Relaxed structures from a DFT study of interstitial H in amorphous In-Sn oxide (In:Sn = 9:1)

They can include metastable forms and reference structures, such as a clean host or a free molecule. Learned potentials proposed many of the starting structures, and made any amorphous part.

A periodic cell (In54O93Sn6), relaxed in r2SCAN:
153
Lattice="12.6085 0 0 0 12.6085 0 0 0 12.6085" pbc="T T T"
O 11.955 8.57 0.039
O 7.622 1.127 0.138
In 1.096 9.876 0.325
O 10.264 6.165 0.352
O 9.839 10.645 0.441
O 0.292 12.022 0.603
O 2.782 11.072 0.713
In 7.961 11.489 0.693
O 5.775 11.606 0.69
In 5.921 4.691 0.78
In 4.372 9.835 0.847
In 12.409 6.591 0.858
In 2.322 0.493 1.08
In 11.808 2.738 1.225
O 9.7 3.587 1.27
O 2.048 6.534 1.284
In 2.101 4.336 1.732
In 10.682 9.186 1.747
O 4.372 1.129 1.781
In 8.31 2.106 1.943
O 1.31 2.326 1.884
O 12.48 4.669 1.853
In 7.153 8.094 1.888
O 6.404 3.016 1.956
O 4.863 8.114 1.951
In 9.32 5.596 2.104
O 7.176 5.842 2.229
O 0.153 9.893 2.235
O 10.997 1.151 2.293
O 4.206 4.881 2.341
O 7.407 10.146 2.401
O 9.239 7.8 2.515
O 7.755 0.089 2.593
Sn 5.712 12.402 2.634
In 12.225 11.93 2.707
Sn 3.28 7.026 2.83
O 12.046 7.233 2.875
O 4.626 10.809 3.135
O 1.824 12.528 3.089
O 10.542 10.74 3.179
In 4.842 2.887 3.398
O 2.42 8.717 3.433
O 1.852 5.581 3.652
O 8.897 2.718 3.88
In 1.202 1.851 4.049
In 12.248 5.346 3.976
O 6.85 7.931 4.008
In 0.393 8.772 4.007
In 8.688 10.988 3.981
O 10.028 5.58 4.112
In 6.097 5.946 4.139
O 5.647 1.054 4.177
In 2.766 10.902 4.172
In 10.553 1.566 4.42
O 2.989 2.889 4.522
O 12.082 3.204 4.458
In 5.781 9.589 4.511
O 12.286 0.377 4.563
O 4.171 6.715 4.693
In 8.976 7.482 4.715
O 5.675 4.107 4.906
O 9.196 0.038 5.233
O 1.004 10.435 5.174
O 6.88 11.19 5.236
In 8.87 4.221 5.327
O 9.256 9.396 5.33
In 2.682 5.003 5.426
In 7.083 0.909 5.646
O 7.708 5.968 5.586
O 11.954 7.965 5.671
O 4.016 9.801 5.659
O 2.955 12.445 5.902
O 0.48 5.178 6.043
In 0.706 12.253 6.256
O 1.12 1.841 6.391
O 7.766 2.784 6.406
O 10.57 1.76 6.665
In 3.192 1.915 6.715
In 4.22 7.974 6.683
O 6.321 8.646 6.74
O 5.308 1.86 6.843
In 12.183 3.286 6.765
In 10.647 9.239 6.882
In 5.904 3.947 7
O 3.546 4.077 7.035
O 10.221 4.329 7.023
O 2.542 6.672 7.129
In 0.492 7.098 7.161
O 11.528 11.465 7.171
Sn 9.78 12.523 7.245
O 9.341 7.44 7.327
In 7.085 10.548 7.335
In 3.487 11.049 7.425
O 7.703 0.081 7.494
O 5.212 6.226 7.456
In 7.255 6.93 7.705
O 9.223 10.532 7.951
In 8.96 2.82 8.152
O 7.612 4.745 8.185
O 5.361 11.581 8.183
O 1.618 11.773 8.173
O 12.15 8.89 8.348
O 3.36 9.152 8.298
In 10.201 5.895 8.373
Sn 3.603 5.548 8.568
In 5.608 1.076 8.733
O 12.28 3.235 8.891
O 12.245 6.295 8.852
O 3.45 1.62 8.98
O 9.824 0.798 9.054
In 12.549 10.914 9.077
O 4.94 4.201 9.306
O 7.194 2.29 9.407
O 7.129 9.653 9.372
O 2.263 4.596 9.681
O 7.174 6.696 9.868
O 3.629 7.115 10.031
Sn 9.021 10.124 9.981
In 2.295 0.234 10.09
In 11.431 1.835 10.178
O 9.489 3.031 10.202
In 6.831 4.314 10.191
O 3.486 11.148 10.209
O 0.2 0.188 10.328
In 0.248 4.732 10.253
O 9.848 8.354 10.342
Sn 3.002 9.192 10.298
O 10.871 10.833 10.305
In 5.752 10.995 10.316
O 10.2 5.691 10.382
In 11.996 8.047 10.441
O 0.974 9.628 10.543
O 5.783 0.384 10.676
In 8.414 1.085 10.771
In 3.51 3.187 10.778
In 5.804 7.53 11.125
O 8.049 11.518 11.072
O 0.561 6.452 11.438
In 8.796 6.906 11.432
O 4.97 9.383 11.369
O 3.045 1.283 11.811
O 5.398 3.235 11.802
O 11.936 3.413 11.762
O 10.325 1.1 11.863
In 9.88 4.196 11.85
In 2.797 6.348 11.913
O 7.771 4.919 11.976
In 11.216 11.902 12.047
O 2.696 8.562 12.241
O 2.483 4.277 12.293
O 4.904 6.1 12.259
O 7.421 8.111 12.44
In 5.435 1.272 12.516
